| compound | symmetry | functional | result |
|---|---|---|---|
| HoYNBr3 | C2/m | r²SCAN+rVV10 | electric field gradient V_zz at Y -9.25 ×10²¹ V/m²; asymmetry parameter η of the Y EFG tensor 0.88; electric field gradient V_zz at N 1.93 ×10²¹ V/m²; asymmetry parameter η of the N EFG tensor 0.29; abs(C_Q) for N 0.956 MHz; highest nuclear quadrupole resonance frequency of nitrogen 0.787 MHz |
| intermetallic VWCo6 | P-6m2 | r2SCAN meta-GGA | density of electronic states at ε_F 0.28 per eV per atom |
| NaLiZn2F6 | C2/c | r2SCAN meta-GGA | electron effective mass 0.67 m_0 |
| intermetallic Y2IrGa3 | P6_3/mmc | r2SCAN meta-GGA | heat of formation -0.82 eV atom⁻¹ |
| Mn4ZnInC2 (manganese zinc indium carbide) | P-6m2 | r2SCAN meta-GGA | heat of formation -0.06 eV atom⁻¹ |
| intermetallic Mg3Ag7Ga2 | I4/mmm | r2SCAN meta-GGA | heat of formation -0.12 eV atom⁻¹ |
| intermetallic Ti2GaAl6 | C2/m | r2SCAN meta-GGA | electric field gradient V_zz at Ti -2.31 ×10²¹ V/m²; asymmetry parameter η of the Ti EFG tensor 0.55; abs(C_Q) for Ti 13.8 MHz; highest nuclear quadrupole resonance frequency of titanium 2.86 MHz; electric field gradient V_zz at Ga 9.71 ×10²¹ V/m²; asymmetry parameter η of the Ga EFG tensor 0.11 |
| Ba5Eu8Zn4O21 (barium europium zinc oxide) | I4/m | HSE06 hybrid DFT | calculated minimum vertical gap between the valence and conduction bands 3.06 eV |
| intermetallic Ca4Pd3Cu | Pmm2 | r2SCAN meta-GGA | minimum palladium–copper bond distance d_min 2.56 angstrom; first-neighbor distance r(Pd–Pd) 2.76 angstrom; minimum calcium–palladium bond distance d_min 2.99 angstrom |
| intermetallic Sc2MnAl3 | P6_3/mmc | r2SCAN meta-GGA | absorption cross section per particle volume (C_abs/V) for a small sphere immersed in water, 400 to 700 nm 17 μm²/μm³; absorption cross section per particle volume (C_abs/V) for a small sphere immersed in water, 700 to 1350 nm 5.1 μm²/μm³ |
| intermetallic Ba5Ga2Bi5 | C2/m | r²SCAN+rVV10 | heat of formation -0.89 eV atom⁻¹ |
| intermetallic La3Rh2In4 | P-6 | r2SCAN meta-GGA | minimum rhodium–indium bond distance d_min 2.81 angstrom; minimum lanthanum–rhodium bond distance d_min 3.01 angstrom; first-neighbor distance r(In–In) 3.08 angstrom |
| intermetallic Hf5ZrRu6 | Cmmm | r2SCAN meta-GGA | CIELAB lightness L* 76; a* 1; colour coordinate b* 4; colour coordinate C* (CIELAB) 4 |
| FeIF3 | P21/c | r²SCAN+U | ⟨q_Bader⟩(Fe) 2.06 e; ⟨q_Bader⟩(I) 0.11 e; ⟨q_Bader⟩(F) -0.72 e |
| CaCuIn | P-62m | r2SCAN meta-GGA | interband contribution to ε_2 at 3 eV 8.2; interband contribution to ε_2 at 5 eV 3.7 |
| BaPdSn2Si | I4mm | r2SCAN meta-GGA | density of electronic states at ε_F 0.32 per eV per atom |
| Mg3PdIn2 | Cmmm | r2SCAN meta-GGA | real relative permittivity (n² − k²) at 633 nm -24; imaginary permittivity ε″ at 633 nm 16 |
| EuNi2As2 (europium nickel arsenide) | I4/mmm | r2SCAN meta-GGA | bulk modulus B 87 GPa |
| CaCl3F12 | R3c | r2SCAN meta-GGA | plasma frequency 0.22 eV; rms electron group velocity at E_F 0.19 ×10⁵ m/s; λ × ρ_0 204 ×10⁻¹⁶ Ω m²; ω_p,min 0.20 eV; ω_p,max 0.24 eV; ρλ along the most favorable axis 164 ×10⁻¹⁶ Ω m² |
| C16H17ClN2O3 | P-1 | r²SCAN+rVV10 | mean atomic volume 9.1 Å3/atom |
| SrHoAgTe3 (strontium holmium silver telluride) | P2_1/m | r²SCAN+rVV10 | hole effective mass along b 0.23 m_0; hole effective mass at 16° from the a* axis 1.1 m_0; m_h* (16° from c) 3.6 m_0 |
| CaMg2Ge (calcium magnesium germanide) | P4/nmm | r2SCAN meta-GGA | mean atomic volume 24.2 Å3/atom |
| intermetallic Pd3CuAu2 | Cmmm | r2SCAN meta-GGA | DOS at E_F with SOC 0.51 per eV per atom |
| Y2AgAu | Fm-3m | r2SCAN meta-GGA | plasma frequency 4.49 eV; rms electron group velocity at E_F 5.86 ×10⁵ m/s; λ × ρ_0 14.7 ×10⁻¹⁶ Ω m² |